[GGA-PBEsol] Sn₅Si in P-3m1, In_Sn center (site 4 of 5), 1 in 30: a-axis lattice constant = 4.505 Å, unit-cell edge length c = 21.93 Å, ⟨dNN⟩ (dopant site, 4-fold coordination) = 2.712 Å, relative change in mean atomic volume = -0.140 %
[LDA] SnSSe in C2/m: atomic volume = 23 Å³/atom